Simulation summary

With DFT (PBE), we obtain for the (100) surface of baddeleyite-type TiO2 (P21/c) (4.7 Å film) an ionization potential (IP) of 7.67 eV. In experiments on TiO2 (anatase, I41/amd), the ionisation energy is 7.3 eV (valence band maximum relative to vacuum).